Mn₅Co₂ [No. 166] was studied in r²SCAN, where its volumetric mass density equals 7.31 g cm⁻³, its energy relative to competing phases equals 65 meV/atom, its E_coh per atom equals 3.79 eV atom⁻¹ and its density of states at the Fermi level equals 0.49 per eV per atom.
Within r²SCAN, against HSE06's band edges, vanadium replacing Sc in Sr₂Sc₂O₅ [No. 12] is found to have a donor ionisation energy (EC − ED) of 1.88 eV, an acceptor transition level relative to the valence band maximum of 4.37 eV, a trap depth of the deepest defect level, relative to the nearest band edge of 2.00 eV, a defect luminescence band maximum of 2.21 eV and a classical capture barrier height in the configuration coordinate diagram of 1.16 eV.
thortveitite-type Ca2As2O7 [C2/m] was studied in r²SCAN, where its mean atomic volume equals 14.4 Å³/atom.
The (10-1) surface of Ti₂NiSi₂ [No. 12] (ISPIN = 1) was studied in r²SCAN, where its surface energy γ equals 2.25 J/m².